Relaxed structures from a DFT study of Fe on Ge's site at the perfect screw dislocation in Ge (Fd-3m)

They can include metastable forms and reference structures, such as a clean host or a free molecule. Learned potentials proposed many of the starting structures, and made any amorphous part.

The defect in the dipole's cell (FeGe575, net moment 2 μB), relaxed in r2SCAN:
576
Lattice="21.2816 -19.7002 2.0054 20.7081 19.7002 -2.014 0 0 16.0607" pbc="T T T"
Ge 30.175 10.247 -1.011
Ge 27.845 9.463 -0.777
Ge 13.866 6.908 -0.658
Ge 13.869 9.369 -0.725
Ge 25.53 6.183 -0.568
Ge 16.186 10.211 -0.584
Ge 23.177 10.282 -0.572
Ge 25.488 13.585 -0.612
Ge 18.556 6.14 -0.488
Ge 20.872 6.981 -0.481
Ge 20.858 9.442 -0.526
Ge 16.18 12.673 -0.549
Ge 23.166 12.745 -0.517
Ge 18.496 13.51 -0.473
Ge 18.591 3.681 -0.341
Ge 18.468 15.969 -0.335
Ge 20.775 16.822 -0.314
Ge 20.705 19.278 -0.055
Ge 16.451 0.381 -0.03
Ge 40.792 0.404 0.004
Ge 14.192 -0.473 0.052
Ge 28.138 -0.352 0.065
Ge 5.833 0.47 0.085
Ge 25.774 -3.651 0.42
Ge 14.116 -2.937 0.375
Ge 5.714 2.92 0.375
Ge 36.054 3.63 0.396
Fe 30.296 0.634 0.464
Ge 33.724 2.794 0.508
Ge 28.1 -2.805 0.596
Ge 8.047 3.671 0.63
Ge 11.826 -6.296 0.745
Ge 11.836 -3.876 0.668
Ge 8.046 6.151 0.735
Ge 30.457 -6.964 0.88
Ge 31.358 6.949 0.858
Ge 31.357 9.416 0.942
Ge 30.463 -9.433 0.957
Ge 10.359 9.422 1.013
Ge 9.473 -6.99 1.08
Ge 10.361 6.954 1.093
Ge 32.763 -6.131 1.221
Ge 29.039 3.708 1.206
Ge 29.027 6.172 1.168
Ge 12.693 10.207 1.232
Ge 32.743 -3.638 1.324
Ge 26.679 10.281 1.275
Ge 26.675 12.752 1.342
Ge 7.063 -2.777 1.436
Ge 12.755 2.8 1.406
Ge 15.052 6.109 1.397
Ge 24.364 7.003 1.45
Ge 17.361 9.404 1.44
Ge 24.352 9.465 1.417
Ge 15.004 13.495 1.444
Ge 22.046 6.166 1.534
Ge 17.372 6.944 1.492
Ge 19.679 10.244 1.481
Ge 19.666 12.703 1.527
Ge 21.98 13.545 1.514
Ge 4.749 -3.645 1.561
Ge 35.085 -2.917 1.585
Ge 26.729 2.887 1.574
Ge 15.073 3.647 1.551
Ge 10.756 -0.568 1.677
Ge 19.767 2.858 1.703
Ge 22.075 3.705 1.675
Ge 21.946 16.003 1.662
Ge 34.918 -0.468 1.877
Ge 26.712 0.42 1.908
Ge 17.546 -0.451 2.039
Ge 24.426 -0.405 1.985
Ge 2.281 0.437 1.988
Ge 12.973 0.371 1.966
Ge 19.85 0.403 1.985
Ge 37.258 0.38 1.983
Ge 6.973 -0.342 2.115
Ge 20.032 -16.84 2.275
Ge 22.34 -15.987 2.297
Ge 22.242 -3.699 2.308
Ge 17.597 -2.909 2.281
Ge 22.319 -13.527 2.435
Ge 19.957 -7 2.442
Ge 15.288 -3.755 2.384
Ge 24.55 -2.85 2.355
Ge 37.242 2.828 2.35
Ge 4.541 3.739 2.388
Ge 17.653 -12.764 2.476
Ge 24.634 -12.687 2.512
Ge 17.648 -10.302 2.528
Ge 24.634 -10.225 2.549
Ge 19.966 -9.461 2.486
Ge 15.3 -6.213 2.524
Ge 22.272 -6.157 2.454
Ge 15.332 -13.603 2.566
Ge 26.958 -6.922 2.63
Ge 10.624 -2.894 2.615
Ge 12.984 -9.503 2.732
Ge 26.951 -9.381 2.691
Ge 12.987 -7.05 2.739
Ge 29.317 -3.658 2.716
Ge 32.518 3.627 2.652
Ge 29.295 -6.128 2.833
Ge 9.202 3.007 2.764
Ge 32.537 6.097 2.798
Ge 30.065 0.496 2.988
Ge 9.102 0.597 3.049
Ge 30.176 10.254 3.006
Ge 33.97 -7.035 3.227
Ge 8.298 -6.133 3.159
Ge 30.18 2.921 3.21
Ge 11.55 6.116 3.172
Ge 27.866 6.969 3.241
Ge 27.853 9.444 3.245
Ge 8.314 -3.657 3.282
Ge 11.554 3.645 3.316
Ge 13.862 9.403 3.294
Ge 31.619 -2.869 3.387
Ge 25.536 6.182 3.448
Ge 13.873 6.936 3.361
Ge 16.188 10.219 3.431
Ge 23.173 10.274 3.44
Ge 25.482 13.574 3.389
Ge 18.548 6.132 3.524
Ge 20.866 6.975 3.53
Ge 20.854 9.435 3.487
Ge 16.175 12.68 3.463
Ge 23.163 12.735 3.494
Ge 18.492 13.518 3.542
Ge 36.266 -3.744 3.587
Ge 3.542 -2.84 3.628
Ge 16.266 2.821 3.62
Ge 25.559 3.722 3.578
Ge 38.577 -2.907 3.693
Ge 23.249 2.887 3.703
Ge 18.579 3.671 3.67
Ge 18.464 15.979 3.681
Ge 20.771 16.826 3.705
Ge 27.954 -0.352 3.937
Ge 38.51 -0.448 3.932
Ge 3.376 -0.395 3.984
Ge 21.024 -0.422 4.018
Ge 16.313 0.374 3.992
Ge 23.315 0.432 3.981
Ge 33.936 0.366 4.037
Ge 40.818 0.402 3.987
Ge 20.686 19.28 3.984
Ge 13.993 -0.489 4.101
Ge 5.634 0.457 4.064
Ge 23.517 -16.809 4.277
Ge 18.852 -16.029 4.316
Ge 18.767 -3.731 4.305
Ge 21.074 -2.877 4.283
Ge 18.79 -6.19 4.442
Ge 25.744 -3.649 4.433
Ge 14.113 -2.938 4.389
Ge 31.721 -0.557 4.397
Ge 5.712 2.921 4.391
Ge 36.057 3.644 4.424
Ge 18.83 -13.568 4.461
Ge 25.807 -13.503 4.523
Ge 21.147 -12.723 4.453
Ge 21.14 -10.262 4.496
Ge 23.458 -9.42 4.54
Ge 16.475 -7.03 4.519
Ge 23.452 -6.958 4.489
Ge 14.158 -12.792 4.623
Ge 16.477 -9.49 4.552
Ge 25.77 -6.114 4.589
Ge 11.779 -3.69 4.644
Ge 28.057 -2.789 4.563
Ge 33.738 2.8 4.56
Ge 28.128 -12.688 4.698
Ge 14.161 -10.336 4.691
Ge 28.129 -10.231 4.715
Ge 11.78 -6.17 4.746
Ge 7.991 3.858 4.685
Ge 8.002 6.278 4.766
Ge 30.468 -6.992 4.902
Ge 31.353 6.947 4.873
Ge 30.459 -9.451 4.972
Ge 10.365 9.426 5.032
Ge 31.355 9.413 4.954
Ge 9.466 -6.976 5.103
Ge 10.357 6.966 5.103
Ge 32.822 -6.3 5.234
Ge 29.038 6.145 5.231
Ge 32.83 -3.881 5.312
Ge 29.043 3.671 5.321
Ge 12.696 10.205 5.283
Ge 26.667 10.295 5.277
Ge 7.071 -2.818 5.418
Ge 15.05 6.097 5.412
Ge 24.348 9.463 5.43
Ge 26.66 12.757 5.353
Ge 12.766 2.762 5.454
Ge 22.04 6.167 5.545
Ge 17.371 6.939 5.508
Ge 24.357 7.002 5.461
Ge 17.36 9.403 5.454
Ge 19.681 10.243 5.495
Ge 19.668 12.705 5.539
Ge 15.014 13.486 5.472
Ge 21.986 13.548 5.527
Ge 4.752 -3.664 5.562
Ge 35.105 -2.936 5.607
Ge 26.715 2.912 5.606
Ge 15.082 3.627 5.572
Ge 9.069 0.55 5.692
Ge 19.76 2.858 5.712
Ge 22.068 3.708 5.685
Ge 21.953 16.01 5.674
Ge 35.178 -0.473 5.937
Ge 26.805 0.462 5.931
Ge 17.545 -0.455 6.002
Ge 6.852 -0.389 5.981
Ge 24.498 -0.391 6.02
Ge 19.832 0.403 5.969
Ge 37.436 0.376 6.013
Ge 12.857 0.327 6.13
Ge 2.28 0.435 6.053
Ge 20.039 -16.844 6.282
Ge 22.347 -15.996 6.307
Ge 22.247 -3.69 6.329
Ge 17.589 -2.91 6.286
Ge 22.325 -13.535 6.448
Ge 15.284 -3.759 6.403
Ge 24.557 -2.839 6.381
Ge 37.273 2.822 6.356
Ge 4.539 3.738 6.399
Ge 17.655 -12.756 6.494
Ge 24.64 -12.694 6.527
Ge 17.649 -10.296 6.545
Ge 19.967 -9.454 6.504
Ge 19.959 -6.995 6.461
Ge 15.3 -6.218 6.53
Ge 22.275 -6.15 6.472
Ge 15.337 -13.596 6.593
Ge 24.632 -10.235 6.562
Ge 26.949 -6.955 6.635
Ge 9.201 2.874 6.632
Ge 12.977 -9.497 6.716
Ge 26.957 -9.42 6.698
Ge 12.978 -7.037 6.703
Ge 29.268 -3.671 6.691
Ge 32.506 3.633 6.695
Ge 29.274 -6.14 6.831
Ge 10.627 -3.021 6.777
Ge 32.523 6.109 6.819
Ge 31.735 -0.633 6.994
Ge 30.173 10.252 7.018
Ge 10.727 -0.611 7.063
Ge 8.278 -6.131 7.18
Ge 31.622 -3.043 7.241
Ge 11.53 6.108 7.18
Ge 27.835 7.033 7.234
Ge 27.837 9.481 7.247
Ge 33.979 -7.041 7.301
Ge 8.275 -3.66 7.328
Ge 30.192 2.871 7.349
Ge 11.513 3.635 7.301
Ge 13.87 9.366 7.312
Ge 13.867 6.906 7.376
Ge 16.188 10.208 7.449
Ge 25.489 13.583 7.412
Ge 18.558 6.139 7.541
Ge 25.525 6.194 7.464
Ge 20.874 6.98 7.548
Ge 20.859 9.441 7.503
Ge 23.179 10.281 7.456
Ge 16.182 12.67 7.485
Ge 23.166 12.744 7.511
Ge 36.278 -3.757 7.606
Ge 3.56 -2.843 7.635
Ge 16.287 2.828 7.646
Ge 25.54 3.736 7.605
Ge 18.497 13.509 7.561
Ge 38.581 -2.91 7.721
Ge 23.232 2.892 7.716
Ge 18.594 3.681 7.69
Ge 18.468 15.968 7.701
Ge 20.775 16.822 7.72
Ge 33.857 0.32 7.9
Ge 38.535 -0.457 8.005
Ge 3.507 -0.394 8.01
Ge 20.979 -0.42 8.02
Ge 27.843 -0.393 8.046
Ge 16.458 0.382 8.001
Ge 23.275 0.435 7.971
Ge 40.813 0.405 8.033
Ge 20.7 19.277 7.986
Ge 14.197 -0.472 8.082
Ge 5.828 0.47 8.116
Ge 23.513 -16.807 8.301
Ge 18.868 -16.021 8.326
Ge 18.757 -3.725 8.318
Ge 21.063 -2.876 8.296
Ge 30.058 0.552 8.305
Ge 25.748 -3.665 8.448
Ge 14.118 -2.936 8.405
Ge 5.712 2.919 8.405
Ge 36.073 3.626 8.424
Ge 18.839 -13.563 8.472
Ge 25.809 -13.503 8.547
Ge 21.153 -12.721 8.463
Ge 21.143 -10.262 8.509
Ge 16.466 -7.029 8.535
Ge 23.452 -6.961 8.504
Ge 18.781 -6.186 8.457
Ge 33.759 2.761 8.543
Ge 14.147 -12.776 8.64
Ge 16.472 -9.489 8.568
Ge 23.46 -9.421 8.553
Ge 25.771 -6.127 8.599
Ge 28.065 -2.821 8.597
Ge 14.145 -10.307 8.703
Ge 11.837 -3.874 8.698
Ge 8.045 3.67 8.661
Ge 28.122 -12.667 8.764
Ge 28.126 -10.214 8.759
Ge 11.827 -6.294 8.775
Ge 8.045 6.15 8.765
Ge 30.462 -6.974 8.909
Ge 31.353 6.972 8.896
Ge 30.462 -9.441 8.987
Ge 10.359 9.419 9.045
Ge 31.36 9.433 8.973
Ge 9.472 -6.987 9.109
Ge 10.36 6.951 9.124
Ge 28.999 6.279 9.224
Ge 32.782 -6.185 9.259
Ge 28.994 3.859 9.296
Ge 12.693 10.198 9.275
Ge 26.676 10.293 9.306
Ge 32.783 -3.715 9.355
Ge 12.755 2.8 9.437
Ge 15.053 6.109 9.431
Ge 24.351 9.47 9.449
Ge 26.673 12.76 9.372
Ge 7.062 -2.777 9.465
Ge 17.374 6.943 9.523
Ge 24.362 7.009 9.484
Ge 17.363 9.403 9.473
Ge 19.681 10.242 9.513
Ge 15.006 13.487 9.483
Ge 21.982 13.543 9.546
Ge 4.748 -3.646 9.588
Ge 35.106 -2.938 9.619
Ge 26.716 2.921 9.615
Ge 15.074 3.646 9.583
Ge 22.046 6.168 9.567
Ge 19.667 12.701 9.56
Ge 10.757 -0.566 9.706
Ge 19.768 2.859 9.736
Ge 22.076 3.707 9.712
Ge 21.946 16.002 9.695
Ge 35.005 -0.486 9.916
Ge 24.382 -0.395 10.036
Ge 2.278 0.435 10.025
Ge 12.975 0.372 9.997
Ge 19.853 0.406 10.027
Ge 37.314 0.376 10.017
Ge 26.64 0.458 9.965
Ge 17.549 -0.45 10.075
Ge 6.971 -0.341 10.145
Ge 20.041 -16.839 10.301
Ge 22.346 -15.986 10.325
Ge 22.24 -3.697 10.34
Ge 17.599 -2.908 10.313
Ge 15.29 -3.752 10.415
Ge 24.545 -2.843 10.387
Ge 37.266 2.827 10.376
Ge 4.54 3.738 10.419
Ge 22.322 -13.526 10.464
Ge 17.657 -12.763 10.505
Ge 24.636 -12.686 10.542
Ge 19.966 -9.459 10.516
Ge 19.956 -6.999 10.472
Ge 22.27 -6.155 10.484
Ge 15.337 -13.605 10.594
Ge 17.649 -10.301 10.558
Ge 24.634 -10.224 10.578
Ge 15.302 -6.209 10.554
Ge 10.625 -2.891 10.644
Ge 26.95 -9.381 10.72
Ge 26.955 -6.922 10.655
Ge 29.301 -3.652 10.73
Ge 32.556 3.646 10.671
Ge 12.986 -9.494 10.762
Ge 12.989 -7.044 10.769
Ge 9.201 3.008 10.795
Ge 32.549 6.116 10.822
Ge 29.291 -6.126 10.85
Ge 30.087 0.615 10.915
Ge 30.177 10.269 11.037
Ge 9.101 0.597 11.077
Ge 8.298 -6.128 11.187
Ge 30.203 3.023 11.218
Ge 11.55 6.115 11.203
Ge 33.974 -7.046 11.277
Ge 8.314 -3.654 11.311
Ge 11.553 3.644 11.347
Ge 27.85 7.023 11.298
Ge 13.863 9.402 11.333
Ge 27.846 9.482 11.29
Ge 31.621 -2.904 11.359
Ge 13.873 6.935 11.397
Ge 25.484 13.573 11.423
Ge 25.532 6.197 11.487
Ge 20.855 9.435 11.519
Ge 16.189 10.217 11.464
Ge 23.174 10.275 11.473
Ge 16.176 12.676 11.5
Ge 23.164 12.736 11.526
Ge 36.267 -3.754 11.63
Ge 25.56 3.737 11.626
Ge 18.549 6.132 11.556
Ge 20.866 6.975 11.563
Ge 18.492 13.517 11.575
Ge 38.575 -2.91 11.732
Ge 3.543 -2.843 11.66
Ge 16.266 2.82 11.651
Ge 23.252 2.892 11.742
Ge 18.579 3.671 11.702
Ge 18.462 15.978 11.718
Ge 20.769 16.825 11.739
Ge 27.986 -0.323 11.919
Ge 38.498 -0.454 11.994
Ge 3.376 -0.397 12.018
Ge 16.312 0.374 12.025
Ge 23.324 0.44 12.048
Ge 33.975 0.386 12.033
Ge 40.808 0.399 12.036
Ge 20.684 19.279 12.025
Ge 13.992 -0.487 12.133
Ge 21.03 -0.415 12.068
Ge 5.634 0.457 12.097
Ge 31.759 -0.564 12.218
Ge 23.517 -16.81 12.309
Ge 18.867 -16.025 12.343
Ge 18.771 -3.726 12.338
Ge 21.08 -2.872 12.318
Ge 14.114 -2.936 12.42
Ge 5.711 2.921 12.423
Ge 36.084 3.654 12.442
Ge 18.837 -13.564 12.489
Ge 21.152 -12.719 12.482
Ge 21.144 -10.257 12.526
Ge 16.479 -7.024 12.549
Ge 23.457 -6.951 12.518
Ge 18.795 -6.185 12.474
Ge 25.751 -3.635 12.459
Ge 25.807 -13.503 12.554
Ge 14.169 -12.782 12.649
Ge 16.482 -9.484 12.582
Ge 23.462 -9.415 12.57
Ge 25.776 -6.105 12.616
Ge 28.066 -2.769 12.585
Ge 33.771 2.822 12.58
Ge 28.128 -12.688 12.729
Ge 14.167 -10.326 12.719
Ge 28.128 -10.229 12.744
Ge 11.78 -3.685 12.674
Ge 7.991 3.859 12.717
Ge 11.782 -6.164 12.776
Ge 8.002 6.28 12.796
Ge 30.46 -6.987 12.927
Ge 31.367 6.964 12.899
Ge 30.457 -9.448 13
Ge 31.36 9.427 12.98
Ge 9.467 -6.965 13.134
Ge 10.356 6.97 13.133
Ge 10.363 9.432 13.062
Ge 32.803 -6.276 13.267
Ge 32.799 -3.847 13.343
Ge 29.052 6.166 13.25
Ge 12.689 10.222 13.314
Ge 26.664 10.302 13.325
Ge 7.073 -2.818 13.448
Ge 29.077 3.693 13.355
Ge 15.05 6.093 13.443
Ge 26.66 12.762 13.394
Ge 12.765 2.761 13.484
Ge 17.371 6.938 13.539
Ge 24.355 7.006 13.5
Ge 17.362 9.401 13.486
Ge 24.347 9.467 13.465
Ge 19.681 10.242 13.526
Ge 15.007 13.492 13.502
Ge 4.755 -3.665 13.595
Ge 35.083 -2.935 13.639
Ge 26.748 2.912 13.635
Ge 15.081 3.625 13.603
Ge 22.039 6.169 13.58
Ge 19.67 12.704 13.57
Ge 21.988 13.548 13.558
Ge 9.07 0.55 13.721
Ge 19.759 2.86 13.745
Ge 22.067 3.71 13.72
Ge 21.956 16.009 13.705
Ge 17.543 -0.454 14.036
Ge 35.085 -0.476 14.003
Ge 6.854 -0.389 14.011
Ge 19.829 0.405 14.008
Ge 26.939 0.473 14.008
Ge 24.582 -0.373 14.066
Ge 2.279 0.434 14.088
Ge 37.37 0.373 14.067
Ge 12.854 0.326 14.161
Ge 20.039 -16.845 14.317
Ge 22.346 -15.997 14.339
Ge 17.591 -2.908 14.318
Ge 15.285 -3.756 14.433
Ge 22.264 -3.678 14.36
Ge 24.581 -2.825 14.418
Ge 37.261 2.824 14.394
Ge 4.538 3.739 14.432
Ge 22.325 -13.535 14.479
Ge 17.665 -12.749 14.521
Ge 19.974 -9.448 14.534
Ge 19.968 -6.986 14.492
Ge 22.286 -6.141 14.503
Ge 15.348 -13.585 14.618
Ge 24.64 -12.694 14.558
Ge 17.656 -10.288 14.575
Ge 24.632 -10.233 14.593
Ge 15.303 -6.214 14.561
Ge 12.983 -9.49 14.745
Ge 26.957 -9.419 14.729
Ge 12.981 -7.031 14.733
Ge 26.947 -6.952 14.664
Ge 29.254 -3.67 14.723
Ge 9.202 2.874 14.662
Ge 32.529 3.673 14.676
Ge 10.627 -3.021 14.808
Ge 31.483 -0.518 14.791
Ge 32.55 6.135 14.838
Ge 29.269 -6.14 14.86
Ge 10.725 -0.612 15.094
Ge 8.278 -6.129 15.214
Ge 31.576 -2.941 15.245
Ge 30.283 2.711 15.241
Ge 11.529 6.11 15.21
Ge 33.965 -7.017 15.334
Ge 11.513 3.636 15.33
Ge 27.849 7.004 15.273
Ge 8.276 -3.659 15.36
Ge 36.261 -3.75 15.639
Ge 25.553 3.723 15.633
Ge 3.562 -2.843 15.666
Ge 16.285 2.827 15.676
Ge 23.241 2.891 15.743
Ge 38.568 -2.907 15.753
Ge 38.503 -0.453 16.043
Ge 3.514 -0.394 16.04
Ge 20.997 -0.418 16.046
Ge 23.305 0.433 15.996
Ge 33.668 0.351 15.951
Ge 23.512 -16.807 16.334
Ge 18.763 -3.72 16.348
Ge 21.071 -2.873 16.326
Ge 18.862 -16.025 16.359
Ge 18.836 -13.564 16.504
Ge 21.152 -12.722 16.494
Ge 21.145 -10.26 16.54
Ge 23.46 -6.954 16.535
Ge 18.787 -6.18 16.487
Ge 25.81 -13.502 16.578
Ge 16.481 -9.48 16.598
Ge 23.463 -9.418 16.584
Ge 16.471 -7.022 16.565
Ge 25.783 -6.119 16.632
Ge 14.166 -12.757 16.665
Ge 14.155 -10.293 16.732
Ge 28.123 -12.665 16.795
Ge 28.127 -10.209 16.79
